DFT results

| formula | symmetry | system | method | result |
|---|---|---|---|---|
| TaGe | F-43m | - | DFT (PBEsol) | density of states within about 0.2 eV of the Fermi energy 0.829 states/eV per atom; mean carrier speed at the Fermi energy 3.843 10⁵ m/s; structural energy difference relative to the P213 form 1482 meV atom⁻¹ |
| NbW2S3Te3 | Cm | ε_biax = -1.2% in the (100) plane | optB88-vdW | density of states within about 0.2 eV of the Fermi energy 0.416 states/eV per atom |
| Ba3Fe2O5 | Immm | - | DFT (PBEsol) | density of states within about 0.2 eV of the Fermi energy 0.533 states/eV per atom; spin polarization P close to the Fermi level -70.17 %; maximum local spin moment 2.483 μB |
| MgLi4P2 | Cmmm | - | DFT-LDA | density of states within about 0.2 eV of the Fermi energy 0.241 states/eV per atom |
| Mg2NiGaO6 | R3 | ε_biax = +1% in the (0001) plane | DFT (PBEsol) | density of states within about 0.2 eV of the Fermi energy 0.577 states/eV per atom; spin polarization P close to the Fermi level -67.36 %; maximum local spin moment 0.225 μB; strain energy E_s 1.612 meV atom⁻¹; average in-plane stress (tensile positive) 3.072 GPa |
| HfPd5Al4 | P4/mmm | - | LDA (VWN) | density of states within about 0.2 eV of the Fermi energy 0.506 states/eV per atom |
| HgMnSeTe | P3m1 | - | DFT-LDA | density of states within about 0.2 eV of the Fermi energy 0.261 states/eV per atom; spin polarization P close to the Fermi level -63.99 %; maximum local spin moment 4.284 μB |
| Zr2InN | P63/mmc | +1% uniaxial strain along [0001], other dimensions held | HISS | density of states within about 0.2 eV of the Fermi energy 0.344 states/eV per atom; strain energy E_s 1.475 meV atom⁻¹; uniaxial tensile stress (negative in compression) 2.390 GPa |
| Co4Cu3 | I4/mmm | lattice parameters set to Co4Pd3 values | DFT (PBEsol) | density of states within about 0.2 eV of the Fermi energy 0.888 states/eV per atom; spin polarization P close to the Fermi level -59.47 %; maximum local spin moment 1.645 μB |
| MoRh6Sn | P4/mmm | - | DFT (r2SCAN) | density of states within about 0.2 eV of the Fermi energy 0.584 states/eV per atom |
| Pb7Bi2 | P-31m | - | AM05 | density of states within about 0.2 eV of the Fermi energy 0.614 states/eV per atom |
| CrIr4 | I4/m | on the lattice of CrCo4 | DFT (r2SCAN) | density of states within about 0.2 eV of the Fermi energy 0.603 states/eV per atom |